Simulation summary

amorphous Al2O3 with 7.2 OH/nm², reaction O-[C3H9Si]* + Mo(MeCp)(CO)2(NO) → O-Mo(CO)2(NO)* + [C3H9Si]MeCp (Mo(MeCp)(CO)2(NO) = dicarbonyl(methylcyclopentadienyl)(nitrosyl)molybdenum) at a full inhibitor layer of (dimethylamino)trimethylsilane (bound by SiMe3(NMe2) + H* → SiC3H9* + C2H7N; 2.7 per nm²), 1.11 nm² of surface per supercell
functional: rev-vdW-DF2//r²SCAN+rVV10
remark: not checked against measurements; one patch of a glass that a learned potential made; the slab has a lower form
energy of the transition state with respect to the separated reactants: 2.71 eV
Ea from the adsorbed state: 3.36 eV
reaction energy from the separated reactants to the adsorbed products: 1.61 eV
ΔEr for non-interacting reactants going to non-interacting products: 2.35 eV

bare (110) face of tungsten, reaction Ru(EtCp)2 → Ru(EtCp)* + EtCp* (Ru(EtCp)2 = bis(ethylcyclopentadienyl)ruthenium) at a full inhibitor layer of pyridine (bound by pyridine → C5H4N* + ½ H2; 4.7 per nm²), less one molecule per cell,, 1.48 nm² of surface per supercell
functional: r²SCAN+rVV10
remark: not checked against measurements; a spectator ligand has slipped on or left its metal; from a constrained structure, not a true saddle; the inhibitors move aside, over an unknown barrier; the true top may be higher
energy of the transition state with respect to the separated reactants: 1.44 eV
Ea from the adsorbed state: 2.75 eV
TS energy on the inhibited surface relative to that on the uninhibited surface, each at its best site: 4.86 eV

vitreous Hf2Si2O5N2, reaction Hf-N + H2O → Hf-OH + H-N of one molecule with one Hf-N bond, at one 2.08 Å bond picked for a low transition state and for a low product, with the attacked Hf bonded to 3 N and 2 O, and the leaving N to 1 Si and 2 Hf at angles of 97° and 117° to the bond
functional: PBE0-D3(BJ) on r²SCAN+rVV10 geometries
remark: barely checked against measurements; a learned potential made the glass; other bonds change too; probably about 0.2 eV too low, to judge by coupled cluster on molecules; the search is unsure in glasses with a metal; the attacked bond doesn't fully break
barrier height ΔE‡ relative to the infinitely separated molecule and glass: -0.57 eV

amorphous TiO2 with 4.1 OH per nm², reaction O-H* + Hf(NMe2)4 → O-Hf(NMe2)3* + HNMe2 (Hf(NMe2)4 = tetrakis(dimethylamido)hafnium) at a full inhibitor layer of (dimethylamino)trimethylsilane (bound by SiMe3(NMe2) + H* → SiC3H9* + C2H7N; 3.4 per nm²), less one molecule per cell,, 1.46 nm² cell
functional: rev-vdW-DF2//r²SCAN+rVV10
remark: not checked against measurements; one patch of a glass that a learned potential made
energy of the transition state with respect to the separated reactants: -0.71 eV
Ea from the adsorbed state: 0.10 eV
TS energy on the inhibited surface relative to that on the uninhibited surface, each at its best site: 1.06 eV
reaction energy from the separated reactants to the adsorbed products: -1.80 eV
ΔEr for non-interacting reactants going to non-interacting products: -1.20 eV